{"formula": "NiCuZnGa", "sg": "#99", "xc": "r2SCAN meta-GGA", "average interband ε₂ between 800 and 2500 nm": 18}
{"formula": "C16H8O8Th", "sg": "#15", "xc": "r²SCAN+rVV10", "B/G": 2.77, "longitudinal elastic wave velocity (vl) [km s⁻¹]": 4.20, "transverse speed of sound [km s⁻¹]": 2.07, "average sound velocity [km s⁻¹]": 2.33, "ΘD [K]": 294, "minimum phonon thermal conductivity [W/m-K]": 0.83}
{"formula": "YScIn2", "sg": "#123", "xc": "r2SCAN meta-GGA", "ΔEf [eV per atom]": -0.57}
{"formula": "MgI2", "sg": "#166", "xc": "r²SCAN+rVV10 shifted to the HSE06 gap", "static index of refraction (electronic only)": 2.05, "optical dielectric constant": 4.19, "refractive index at 589 nm": 2.11, "long-wavelength birefringence": 0.036, "birefringence (λ = 589 nm)": 0.042, "Abbe number": 25}
{"formula": "PdAs2F8", "sg": "C2/m", "xc": "r²SCAN+rVV10", "C11 [GPa]": 41.2, "C12 [GPa]": 25.4, "C13 [GPa]": 7.4, "C22 [GPa]": 136, "C23 [GPa]": 3.5, "C33 [GPa]": 24.2}
{"formula": "La3Ag4Zn4", "sg": "Immm", "xc": "r2SCAN meta-GGA", "principal EFG component Vzz at the Ag site [×10²¹ V/m²]": -5.84, "silver electric field gradient (EFG) asymmetry parameter": 0.37}
{"formula": "MnGa2SeS3", "sg": "P1", "xc": "r2SCAN meta-GGA", "Néel temperature [K]": 14, "magnetic transition temperature (MFA) [K]": 21, "Weiss temperature [K]": -38, "spin wave (SW) bandwidth WSW [meV]": 3.1, "spin-wave velocity along the fastest direction [km s⁻¹]": 2.3, "lowest spin-wave speed c_min [km s⁻¹]": 0.41}
{"formula": "C16H26Co2O4P2", "sg": "P-1", "xc": "r²SCAN+rVV10 shifted to the HSE06 gap", "static index of refraction (electronic only)": 1.77, "optical dielectric constant": 3.14, "refractive index at 589 nm": 1.82, "long-wavelength birefringence": 0.117, "birefringence (λ = 589 nm)": 0.140, "Abbe number": 24}
{"formula": "Na4In3RuO8", "sg": "#166", "xc": "r2SCAN meta-GGA", "principal EFG component Vzz at the In site [×10²¹ V/m²]": 5.38, "indium electric field gradient (EFG) asymmetry parameter": 0.17, "size of the In NMR quadrupolar coupling CQ [MHz]": 100, "highest nuclear quadrupole resonance frequency of indium [MHz]": 16.7, "principal EFG component Vzz at the Ru site [×10²¹ V/m²]": 17.7, "ruthenium electric field gradient (EFG) asymmetry parameter": 0.00}
{"formula": "Cs4NaPu3O12", "sg": "#87", "xc": "r²SCAN+U", "total spin magnetic moment with spin-orbit coupling [μB per formula unit]": 4.67}
{"formula": "Sr5Bi2O2", "sg": "#123", "xc": "r²SCAN+rVV10", "Bi 6s orbital occupancy per atom": 1.8, "bismuth 6s band centre (filled states only, valence band top at zero) [eV]": -9.75, "Bi 6p orbital occupancy per atom": 4.9, "bismuth 6p band centre (filled states only, valence band top at zero) [eV]": -1.18, "O 2p orbital occupancy per atom": 5.4, "oxygen 2p band centre (filled states only, valence band top at zero) [eV]": -2.78}
{"formula": "C16H13BrO2", "sg": "#4", "xc": "r²SCAN+rVV10 shifted to the HSE06 gap", "static index of refraction (electronic only)": 1.89, "optical dielectric constant": 3.56, "refractive index at 589 nm": 2.00, "long-wavelength birefringence": 0.550, "birefringence (λ = 589 nm)": 0.744, "direct absorption edge (α = 1 μm⁻¹) [eV]": 3.46}
{"formula": "Ga2SbSe4", "sg": "P4/nnc", "xc": "r²SCAN+rVV10", "shear modulus [GPa]": 21.9, "modulus of elasticity [GPa]": 51.7, "Poisson's coefficient ν": 0.18, "calculated density [g/cm^3]": 5.21, "bulk modulus (K) [GPa]": 25.8, "elastic anisotropy (universal index)": 0.46}
{"formula": "Cs2O2", "sg": "#71", "xc": "r²SCAN+rVV10", "valence-band separation Ev1 − Ev2 [eV]": 0.58}
{"formula": "EuGeSbO6", "sg": "#149", "xc": "r²SCAN shifted to the HSE06 gap", "static index of refraction (electronic only)": 1.87, "optical dielectric constant": 3.51, "refractive index at 589 nm": 1.92, "long-wavelength birefringence": 0.027, "birefringence (λ = 589 nm)": 0.041, "Abbe number": 21}
{"formula": "Ba2Ca2BiSbO", "sg": "#107", "xc": "r²SCAN+rVV10", "principal EFG component Vzz at the O site [×10²¹ V/m²]": 0.45, "oxygen electric field gradient (EFG) asymmetry parameter": 0.00, "size of the O NMR quadrupolar coupling CQ [MHz]": 0.280, "highest nuclear quadrupole resonance frequency of oxygen [MHz]": 0.084}
{"formula": "monoclinic DyNbO4", "xc": "r2SCAN meta-GGA", "incompressibility [GPa]": 156}
{"formula": "Ca2Fe3B5", "sg": "C2", "xc": "r2SCAN meta-GGA", "principal EFG component Vzz at the Ca site [×10²¹ V/m²]": -2.88, "calcium electric field gradient (EFG) asymmetry parameter": 0.45, "size of the Ca NMR quadrupolar coupling CQ [MHz]": 2.84, "highest nuclear quadrupole resonance frequency of calcium [MHz]": 0.596}
{"formula": "CrB-type CaSi", "sg": "Cmcm", "xc": "r2SCAN meta-GGA", "N(EF) [per eV per atom]": 0.37}
{"formula": "Hg3CrO5", "sg": "#29", "xc": "r²SCAN+U", "⟨q_Bader⟩(Hg) [e]": 0.81, "⟨q_Bader⟩(Cr) [e]": 2.17, "⟨q_Bader⟩(O) [e]": -0.92}
{"formula": "Ba2Pd2Cu15", "sg": "#166", "xc": "r2SCAN meta-GGA", "⟨q_Bader⟩(Ba) [e]": 1.17, "⟨q_Bader⟩(Pd) [e]": -0.37, "⟨q_Bader⟩(Cu) [e]": -0.11}
{"formula": "C3H10NI", "sg": "P21/m", "xc": "r²SCAN+rVV10", "I 5p orbital occupancy per atom": 5.7, "iodine 5p band centre (filled states only, valence band top at zero) [eV]": -0.35}
{"formula": "Ti2CoPd", "sg": "P4/mmm", "xc": "r2SCAN meta-GGA", "principal EFG component Vzz at the Ti site [×10²¹ V/m²]": 0.25, "titanium electric field gradient (EFG) asymmetry parameter": 0.00, "size of the Ti NMR quadrupolar coupling CQ [MHz]": 1.47, "highest nuclear quadrupole resonance frequency of titanium [MHz]": 0.314, "principal EFG component Vzz at the Co site [×10²¹ V/m²]": 0.74, "cobalt electric field gradient (EFG) asymmetry parameter": 0.00}
{"formula": "Mg8Rh2Pd", "sg": "#12", "xc": "r2SCAN meta-GGA", "imaginary part of the interband dielectric function at 3 eV": 11, "imaginary part of the interband dielectric function at 5 eV": 3.9}